Within PBEsol, neutral C_{i} in V6O7F5 (Amm2) (36-atom host supercell, chemical potentials taken from the elemental phases) is found to have an E_form of 3.9 eV. Within SCAN, Lu_{La} in LaRh2B2C (I4/mmm) (substitution level 1/5) is found to have a D(E) averaged from about 0.4 eV below to about 0.4 eV above EF of 0.330 states/eV per atom.